Calculated properties

Calculations on Ba2Bi (I4/mmm) with RPBE yield a density of states within about 0.2 eV of the Fermi level of 0.565 states/eV per atom.
With PBE0, we obtain for HgMnSeTe (P3m1) a computed band gap of 1.5 eV.
With GFN1-xTB (tight binding), we obtain for 2H-WSe2 (P63/mmc) (+4.5% biaxial strain in the (0001) plane) an energy relative to the unstrained cell of 44.34 meV/atom and a mean in-plane stress, positive in tension of 7.807 GPa.
With DFT (PBE), we obtain for PtRu2Ni (P-6m2) an energy of formation of 0.2 eV/atom.
Calculations on RbVCl3 (P6_3/mmc) (+1.5% biaxial strain in the (0001) plane) with DFT (PBE) yield a largest spin moment on one atom of 2.607 μB, an energy relative to the unstrained cell of 0.865 meV/atom and a mean in-plane stress, positive in tension of 0.455 GPa. As measured, unstrained RbVCl3 (P63/mmc) has an ordered moment of 2.3 μB (for V, extrapolated to 0 K).
With PBE+U, we obtain for BaFe2Al2O7 (C2/c) a largest spin moment on one atom of 4.180 μB.
Calculations on CdI2-type MgI2 (P-3m1) (+1.2% biaxial strain in the (0001) plane) with CHGNet 0.3.0+D3(BJ) (machine-learned potential) yield a lowest optical phonon at the zone centre (negative if imaginary) of 44.84 cm⁻¹.
Calculations on AlSb (F-43m) (+3% biaxial strain in the (001) plane, other dimensions held) with DFT-LDA (remark: doubtful) yield a static permittivity of 14. Experiment gives unstrained AlSb (F-43m) a static permittivity of 11 (300 K).
With SCAN, we obtain for Sc2AlN3 (P-3m1) a volume of 10 Å³/atom.
With DFT (PBE), we obtain for Ti8C5 (R-3m) (+0.75% uniaxial strain along [0001]) a lattice constant a of 6.126 Å, a lattice constant c of 14.99 Å, a density of 4.530 g/cm³, a mean distance to the nearest neighbour of 2.117 Å, a shortest distance from Ti to its first shell of neighbours of 2.107 Å and a longest distance from Ti to its first shell of neighbours of 2.168 Å. When unstrained Ti8C5 (trigonal ordered, R-3m) is measured, a = 6.115, c = 14.9 Å.
Calculations on disodium sulfide (Fm-3m) with DFT-LDA (remark: without LO-TO splitting) yield a top optical phonon of 221 cm-1.
Calculations on SnSiGe2 (P2) with DFT (PBEsol) (remark: doubtful: it includes the strain energy of another functional's geometry) yield an energy of formation of 0.2 eV/atom.
Calculations on MgZn2Te3 (P3m1) (+0.8% biaxial strain in the (11-20) plane) with DFT (PBEsol) yield a volume of 30 Å³/atom.
With DFT (r2SCAN), we obtain for Na3NbO8 (I-42m) a volume of 12 Å³/atom.
With DFT-LDA, we obtain for trirutile zinc tantalate a mean electron mass of 0.90 m_e.
With DFT (PBEsol), we obtain for InAl3SbAs3 (Cm) a density of 4.400 g/cm³, a mean distance to the nearest neighbour of 2.505 Å, a lattice constant a of 8.333 Å, a lattice constant b of 8.353 Å, a lattice constant c of 7.189 Å and a β of the conventional cell of 125.1 °.
Calculations on Hf2Zr3VN6 (P3m1) with DFT (PBE) yield a density of states within about 0.4 eV of the Fermi level of 0.388 states/eV per atom.
Calculations on VIn3O6 (R3) with PET-OMat-S (machine-learned potential) yield a shear modulus (Hill average) of 58.94 GPa, a Young's modulus (Hill average) of 157.5 GPa, an elastic constant C11 of 263.3 GPa, an elastic constant C12 of 145.6 GPa, an elastic constant C13 of 108.3 GPa and an elastic constant C33 of 210.4 GPa.
Calculations on ScTaNb2Mn2 (Imm2) (-1% biaxial strain in the (001) plane) with RPBE yield a density of states within about 0.2 eV of the Fermi level of 0.703 states/eV per atom.
With PBE+D3(BJ), we obtain for Ga8Te2Se5S (P3m1) (-1% uniaxial strain along [11-20]) a mean electron mass of 0.12 m_e.
Calculations on Y3Sc2AlN6 (P3m1) with hybrid DFT (HSE06) yield a computed smallest direct gap of 2.022 eV.
Calculations on niobium monophosphide (I4_1md) (+1.5% biaxial strain in the (110) plane) with DFT (PBE) yield a strain normal to the (110) plane of -0.616 %.
Calculations on MgSnO3 (Pm-3m) with DFT (PBEsol) yield a volume of 13 Å³/atom.
With DFT-LDA, we obtain for SnGeSi6 (R3m) a volume of 21 Å³/atom.
Calculations on rock-salt HfC (Fm-3m) (-1.6% biaxial strain in the (001) plane) with PET-OMat-S (machine-learned potential) yield a volume of 12 Å³/atom.
With DFT (r2SCAN), we obtain for Ru2Co2PdNi3 (Pmm2) (remark: doubtful: it includes the strain energy of another functional's geometry) an energy of formation of 0.2 eV/atom.
With PBE+U, we obtain for Sr2TiMnO6 (P4/mmm) (remark: not the ground state) a net moment of 0.3 μB/atom.
With DFT (PBEsol), we obtain for NbV3O8 (Cmmm) a density of states within about 0.4 eV of the Fermi level of 0.443 states/eV per atom, a spin polarisation near the Fermi level of 79.85 % and a largest spin moment on one atom of 1.030 μB.
With DFT (r2SCAN), we obtain for PtAuNi2Si2 (P3m1) a volume of 14 Å³/atom.
Calculations on CsW2S6 (Fd-3m) with AM05 (remark: doubtful: it includes the strain energy of another functional's geometry) yield an energy of formation of -0.4 eV/atom.
With DFT (PBE), we obtain for ordered Zr0.5Ti0.5Si (Pmn2_1) (+2.4% biaxial strain in the (001) plane, other dimensions held) a density of states within about 0.2 eV of the Fermi level of 0.313 states/eV per atom, an energy relative to the unstrained cell of 17.72 meV/atom and a mean in-plane stress, positive in tension of 7.383 GPa.
With GW (G0W0@PBE), we obtain for ScGaB2N4 (P-42m) a computed band gap of 3.4 eV.